SrFeCoSi2, (100)-cut slab, approximately 12 Å thick; PBEsol; lattice constant a 3.954 Å; lattice constant b 10.27 Å; mean distance to the nearest neighbour 2.401 Å; height between the outermost atoms 10.29 Å
In5Bi (10-10) (R32, No. 155), 9.9 Å slab; LDA (remark: doubtful: it includes the strain energy of another functional's geometry); surface energy 0.47 J/m2
ordered Mg0.4Cd0.4Zn0.2S (100) (Imm2, No. 44), 6.0 Å slab; HSE12s+SOC; electron affinity 3.44 eV
CaAu4Al8 (I4/mmm, No. 139); PBEsol; formation energy -0.35 eV/atom
ZrTiSnSe6 (P3m1, No. 156); rev-vdW-DF2; density of states within about 0.4 eV of the Fermi level 0.260 states/eV per atom
Cu6Zn5Ge (001) (P2/m, No. 10), 19.1 Å slab; PBEsol; density of states within about 0.2 eV of the Fermi level 0.292 states/eV per atom
Mg7Au2In (I4/mmm, No. 139); PBEsol; density of states within about 0.4 eV of the Fermi level 0.376 states/eV per atom
Sc2Br2Cl (C2/m), neutral Li interstitial, 30-atom cell, from the pure elements; r2SCAN+rVV10; formation energy -0.36 eV
ordered In0.5Ga0.5N (Pm, No. 6), Zn on the Ga site (site 2 of 3), site fraction 1/6; r2SCANh; theoretical gap between filled and empty levels 0.000 eV
La8SiSb5Bi2 (Fmmm, No. 69), intermediate pair configuration; r2SCAN; shortest distance between the two Si atoms 6.491 Å
Mo3Pt5 (Cmmm); PBEsol; volume 15.0 Å³/atom
Ta2W4PS9Se2 (P1, No. 1), intermediate pair configuration; HSE06+D3(BJ) (remark: doubtful: it includes the strain energy of another functional's geometry); interaction energy of the pair (negative for attraction) -0.031 eV
TaWN (P4/nmm, No. 129), Nb on the Ta site, site fraction 1/8; HSE06; substitution energy -0.09 eV
Rb2Te5 (C2/m, No. 12); optB88-vdW (remark: doubtful: it includes the strain energy of another functional's geometry); formation energy -0.57 eV/atom
TaNb2Mo3 (P4/mmm); v2-sregTM; density of states within about 0.2 eV of the Fermi level 0.618 states/eV per atom
Mg5Y (P4/mmm, No. 123); PBEsol (remark: doubtful); density of states within about 0.2 eV of the Fermi level 0.566 states/eV per atom
Sr4Pb4S4TeSe3 (R3m); PBEsol; energy of mixing from SrPbSSe and SrPbSTe in the R3m structure 9.376 meV/atom; hole mass (harmonic mean over directions) 0.355 m_e
ordered Cd0.75Hg0.25S0.75Se0.25 (Amm2, No. 38), P on the Se site, site fraction 1/4; HSE06; theoretical widest gap near the Fermi level 0.967 eV
ordered Pb4CdSe0.5S2.5Te2 (Cm, No. 8); PBEsol; volume 27.5 Å³/atom
VTaO4 (001) (P2_1/c, No. 14), 5.0 Å slab; PBEsol; net magnetic moment 0.33 μB/atom
YbZn11 (I41/amd), Cd substituting for Zn (site 1 of 3), 1 in 22; r2SCAN; lattice constant a 10.53 Å; lattice constant c 6.740 Å; mean distance from the doped site to its 12 nearest neighbours 2.856 Å; change in volume per atom 1.873 %
SrPdP (P-6m2, No. 187), neutral Sr vacancy, 24-atom cell, chemical potentials of the pure elements; r2SCAN (remark: doubtful); formation energy 4.31 eV
ordered Ge0.5Sn0.25Si0.25O2 (Imm2, No. 44); rigid-ion Morse (force field); bulk modulus 263 GPa
stannite-type Cu2HgGeS4, Cd on the Cu site, site fraction 1/8; HSE06 (remark: doubtful: it includes the strain energy of another functional's geometry); substitution energy 0.77 eV
Ag4CuZn5 (110) (P4/mmm, No. 123), 8.4 Å slab; r2SCAN (remark: doubtful); density of states within about 0.2 eV of the Fermi level 0.208 states/eV per atom
TiTa2Si2 (P4/mbm, No. 127), Ge on the Si site, site fraction 1/12; HSE06; density of states within about 0.4 eV of the Fermi level 0.232 states/eV per atom
Pt2PdB (110) (Cmcm, No. 63), 9.7 Å slab; mBEEF; density of states within about 0.2 eV of the Fermi level 0.584 states/eV per atom
Fe3Co4Ge2 (0001) (P-3m1, No. 164), 22.1 Å slab; r2SCAN; density of states within about 0.2 eV of the Fermi level 0.351 states/eV per atom; spin polarisation near the Fermi level 0.69 %; largest spin moment on one atom 3.168 μB
Co2Ni (110) (I4/mmm, No. 139), 8.6 Å slab; PET-OMat-S (machine-learned potential); surface energy 2.53 J/m2
ordered Ba1.5Ca0.5PdO3 (C2, No. 5); MACE-MPA-0 (machine-learned potential); highest zone-centre vibration of the computed cell 473.8 cm⁻¹; energy of mixing from Ba2PdO3 and Ca2PdO3 in the Immm structure 33.06 meV/atom
Pd8CdAu7Bi2 (Cm); PBEsol; volume 16.8 Å³/atom
Ti2Ag5 (110) (I4/mmm, No. 139), 10.2 Å slab; PBEsol; work function 4.10 eV